Computed values

When Iᵢ in Ir in Fm3̄m (lowest-energy site, I coordinated by 6 Ir, relative to gas-phase I2) is calculated with PBEsol on rescaled r²SCAN geometries (remark: not checked against measurements; the small cell strains the interstitial, raising its energy), the solution energy (without zero-point energy) is 12.63 eV and the solution energy (with zero-point energy from r2SCAN) is 12.67 eV.